1. Sc2Co2Si (Immm): r2SCAN electrons per atom (filled shells, Sc 3d) 1.9, band centre from the Fermi level (filled shells, Sc 3d) -1.97 eV, electrons per atom (filled shells, Co 3d) 7.9, band centre from the Fermi level (filled shells, Co 3d) -2.04 eV, electrons per atom (filled shells, Si 3p) 3.3, band centre from the Fermi level (filled shells, Si 3p) -3.41 eV
2. Sr3BiGaO6 (P21/c): HSE06 calculated least direct gap 3.79 eV, calculated band gap with spin-orbit coupling 3.25 eV, calculated least direct gap with spin-orbit coupling 3.55 eV
3. YAgSnS3 (P21/m): r2SCAN mean electron effective mass 0.79 electron masses
4. C22H26N4O4 (P-1): r²SCAN+rVV10 mean electron effective mass 9.30 electron masses
5. BaGe(SO4)2 (R-3m): r2SCAN distance to the next valence band 1.12 eV
6. Rb3IrO4 (I4/mmm): r2SCAN volume 19.8 Å³ per atom
7. Bi2TiO5 (Cmc21): r2SCAN shear modulus 38.9 GPa, Young's modulus 87.9 GPa, Poisson ratio 0.13, density 7.31 g/cm³, hydrostatic bulk modulus 38.7 GPa, universal anisotropy index 0.59
8. La3BiO4Br4 (Pmm2): r²SCAN+rVV10 calculated band gap 3.90 eV
9. Cs2ReI2Cl4 (I4/mmm): r²SCAN+rVV10 hole mass (in the ab plane) 2.8 m_e, hole mass (along c) 3.4 m_e
10. Sr8MgMn6O20 (P1): r²SCAN+U mean electron effective mass 6.60 electron masses
11. Y4BiS2 (Cmcm): r²SCAN+rVV10 absorption of a small sphere in water (400 to 700 nm) 23 μm²/μm³, absorption of a small sphere in water (700 to 1350 nm) 8.1 μm²/μm³
12. HfZr2TiN4 (P2/m): r2SCAN states at the Fermi level 0.35 per eV per atom
13. sodium tetraiodoindate (P21/c): r²SCAN+rVV10 electrons per atom (filled shells, In 5s) 1.0, band centre from the valence band top (filled shells, In 5s) -5.62 eV, electrons per atom (filled shells, In 5p) 1.6, electrons per atom (filled shells, I 5p) 5.3, band centre from the valence band top (filled shells, I 5p) -1.28 eV
14. La2CoPd3Ge4 (P4mm): r2SCAN states at the Fermi level 0.61 per eV per atom
15. CrPd2Ag (P4/mmm): r2SCAN electrons per atom (filled shells, Cr 3d) 4.9, band centre from the Fermi level (filled shells, Cr 3d) -1.62 eV, electrons per atom (filled shells, Pd 4d) 9.4, band centre from the Fermi level (filled shells, Pd 4d) -2.63 eV, electrons per atom (filled shells, Ag 4d) 9.8, band centre from the Fermi level (filled shells, Ag 4d) -4.81 eV
16. CrPd3Au2 (Cmmm): r2SCAN formation energy -0.15 eV per atom